{"formula": "Sn₃S₄Se₂", "sg": "P3m1", "xc": "r2SCAN+D3(BJ)", "direction-averaged hole mass mh (harmonic mean) [m_e]": 0.628}
{"formula": "Na₂YAgIBr₅", "sg": "P1", "xc": "DFT-PBEsol", "remark": "doubtful", "direction-averaged hole mass mh (harmonic mean) [m_e]": 0.984}
{"formula": "Li₆AsBi", "sg": "P6̄m2", "xc": "DFT-PBEsol", "remark": "doubtful: the gap is so narrow that the bands may be inverted", "direction-averaged hole mass mh (harmonic mean) [m_e]": 0.285}
{"formula": "I₄Br₃F", "sg": "Imm2", "xc": "HSE06+D3(BJ)", "remark": "doubtful", "direction-averaged hole mass mh (harmonic mean) [m_e]": 2.352}